{"compound": "KNa₂VO₄", "space_group": "I4̄2m, tetragonal", "method": "r²SCAN", "atomic volume [Å^3/atom]": 15}